First-principles data

When Al8P4Sb3As in R3m is calculated with GGA-PBEsol, the harmonic mean of the directional hole effective masses is 0.234 m_0.